Crystal; Case; Functional; Activation entropy at 298 K and 1 bar relative to the separated reactants on the singlet surface [J/(mol K)]; Change in zero-point energy on going from the free reactants to the singlet transition state [kJ/mol]
the gas-phase reaction HN(CH3)2 + SiF(OSiH3)3 → HF + Si(OSiH3)3(N(CH3)2); "second reactant: a molecular model of a fluoride; surface modeled: silica"; ωB97X-D3(BJ); -206.1; 6.2
the gas-phase reaction MoH2Cp2 + cyclo[OSiH2OSiH2OSiH2] → MoH(OSiH2OSiH2OSiH3)Cp2; "second reactant: a molecular model of a siloxane ring of three Si; surface modeled: silica"; ωB97X-D3(BJ); -170.8; 0.4